zinc-blende InP in F-43m, #216, P_In–Si_In pair, charge +2, spin 1/2, about Cs symmetry, nucleus: In with 4 P at 2.55 to 2.62 Å, 6.15 Å from the atom with the most spin | HSE06 (remark: the isotropic part lacks core polarization) | principal ¹¹⁵In hyperfine value (smallest in size): 91.5 MHz | principal ¹¹⁵In hyperfine value (middle in size): 92.1 MHz | principal ¹¹⁵In hyperfine value (largest in size): 117 MHz